DFT results

HSE06-D3(BJ)//r2SCAN+rVV10 run on a-SiO2 surface with an areal OH density of 4.1 × 10¹⁴ cm⁻², reaction O-H* + O-SiMe(OMe)2* → (O)2SiMe(OMe)* + MeOH (later ligand exchange; following O-H* + SiMe(OMe)3 → O-SiMe(OMe)2* + MeOH; the grafted Si is bonded to one O of the surface), 1.45 nm² cell (remark: one patch of a glass that a learned potential made) finished: theoretical gap of the thin slab with its surface states (before the step) = 7.37 eV, highest occupied level of the slab (before the step, relative to vacuum) = -8.46 eV, lowest unoccupied level of the slab (before the step, relative to vacuum) = -1.10 eV, theoretical gap of the thin slab with its surface states (at the transition state) = 6.76 eV, theoretical gap of the thin slab with its surface states (after the step, with any gaseous product gone) = 7.39 eV, highest occupied level of the slab (after the step, with any gaseous product gone, relative to vacuum) = -8.63 eV
PBEsol at r2SCAN's lattice run on polar orthorhombic HfO2 in Pca2_1, O_i-O_i, charge +2, at a 3-fold site of O, C1 symmetry finished: bond length O-O (the 3rd shortest at the defect) = 1.478 Å, bond length O-O (the 2nd shortest at the defect) = 1.459 Å, bond length O-O (the shortest at the defect) = 1.456 Å